Computed values

formula, symmetry, system, theory, result
Cd2 Pb1 Se1 Te2, P3m1, under an applied pressure of 2 GPa, r2SCAN+SOC, theoretical band gap Eg 0.36 eV
orthorhombic perovskite strontium stannate, Pnma, -, HSE, maximum first-shell Sn–neighbour separation r_max 2.059 Å
HfTiSi, P4/nmm, -, HSE, wavenumber of the lowest-lying optical phonon at the Brillouin zone centre (negative if imaginary) 81.64 cm^-1
Bi2 P1 Sc6, P-62m, -, r²SCAN, heat of formation -0.82 eV/atom